Simulation summary

| Compound | Case | Method | Remark | Result |
|---|---|---|---|---|
| isolated neutral Al–Ir atom pair | lowest-energy state found, separate α and β spatial orbitals | scalar-relativistic MP2 | unlike r2SCAN's | N_α − N_β at R = 0.6 Å 0.00; N_α − N_β at R = 1.6 Å 0.00 |
| isolated neutral Si–Cl atom pair | lowest-energy state found, separate α and β spatial orbitals | scalar-relativistic r2SCAN | - | N_α − N_β at R = 1.5 Å 1; N_α − N_β at R = 1.6 Å 1; N_α − N_β at R = 1.8 Å 1 |
| isolated neutral Zn–Kr atom pair | lowest-energy state found, separate α and β spatial orbitals | scalar-relativistic r2SCAN | - | N_α − N_β at R = 0.25 Å 0.00; N_α − N_β at R = 0.3 Å 2; N_α − N_β at R = 0.35 Å 2; N_α − N_β at R = 0.4 Å 2; N_α − N_β at R = 0.45 Å 2; N_α − N_β at R = 0.5 Å 2 |
| isolated neutral Rh–Te atom pair | lowest-energy state found, separate α and β spatial orbitals | scalar-relativistic r2SCAN | - | N_α − N_β at R = 1 Å 1; N_α − N_β at R = 1.1 Å 1; N_α − N_β at R = 1.2 Å 1; N_α − N_β at R = 1.3 Å 3; N_α − N_β at R = 1.4 Å 3; N_α − N_β at R = 1.5 Å 1 |